DFT results

At the DFT (PBEsol) level, Sn4Cu3Au in P-3m1 shows a theoretical band gap of 0.00 eV. At the HSE06@PBE level, Ga2AlAsSb2(100) surface in Imm2 (film thickness 8.6 Å) shows a theoretical band gap of 1.08 eV. According to HSE06@PBE, a sheet of Sb8TeS11 has a theoretical band gap of 1.48 eV. At the DFT (PBEsol) level, CdZnS2(11-20) surface in R3m (film thickness 5.9 Å) shows a theoretical band gap of 2.02 eV. According to HSE06@PBE, GeSiO4(110) surface in I4_1md (film thickness 8.6 Å) has a theoretical band gap of 4.87 eV. According to DFT (PBEsol), Ga2AlPAs2(010) surface in Imm2 (film thickness 5.9 Å) has a theoretical band gap of 0.27 eV. According to HSE06 hybrid DFT, HfPt3Se4Te4 in P3m1 has a theoretical band gap of 0.17 eV. According to DFT (PBE), La2Au2SnAs in P-6m2 has a theoretical band gap of 0.00 eV. At the WC level, 1T-HfS2 in P-3m1 shows a theoretical band gap of 0.75 eV. As measured, it has a band gap of 1.96 eV. At the DFT (PBE) level, FeNiB2(010) surface in Amm2 (film thickness 8.4 Å) shows a theoretical band gap of 0.00 eV. At the DFT-LDA level, GaScN2 in R3m shows a theoretical band gap of 2.27 eV. At the PBE+rVV10L level, face-centered cubic iridium(001) surface (film thickness 13.4 Å) shows a theoretical band gap of 0.00 eV. In experiments on bulk Ir (fcc, Fm-3m), the band gap is 0 eV (a metal, no gap). According to rev-vdW-DF2, Ba2HfZrS6 in P21/c has a theoretical band gap of 1.11 eV. At the DFT-LDA level, a (100) film of NbWSi4 (about 8 Å thick ({001} on the underlying tetragonal axes)) shows a theoretical band gap of 0.00 eV. At the DFT (PBEsol) level, the (11-20) face of FePd (iron palladium) in R-3m (film thickness 6.7 Å) shows a theoretical band gap of 0.00 eV. According to DFT-LDA, Pd2GeSi(010) surface in Pmc2_1 (film thickness 12.6 Å) has a theoretical band gap of 0.00 eV.